Computed values

- gaseous FeI, name: iron monoiodide: binary-encounter-Bethe (BEB) theory on G0W0 levels//ωB97X-D3(BJ) (remark: not checked against measurements; a ground state's spin is unsure) k_iz (Maxwellian, T_e = 2 eV) 8.4e-16 m³/s, k_iz (Maxwellian, T_e = 3 eV) 5.1e-15 m³/s, k_iz (Maxwellian, T_e = 5 eV) 2.4e-14 m³/s, k_iz (Maxwellian, T_e = 10 eV) 9.5e-14 m³/s
- gaseous IrO, name: iridium monoxide: binary-encounter-Bethe (BEB) theory on G0W0 levels//ωB97X-D3(BJ) (remark: not checked against measurements; a ground state's spin is unsure) k_iz (Maxwellian, T_e = 2 eV) 5e-16 m³/s, k_iz (Maxwellian, T_e = 3 eV) 3.2e-15 m³/s, k_iz (Maxwellian, T_e = 5 eV) 1.7e-14 m³/s, k_iz (Maxwellian, T_e = 10 eV) 7.3e-14 m³/s